Simulation summary

r2SCAN+rVV10 gives a 5-atom Mg cluster on bare α-Al2O3(0001) (unreacted with the surface) (remark: this method missed its lab check) an energy of the heaped or upright form less the flat-lying form of 0.44 eV.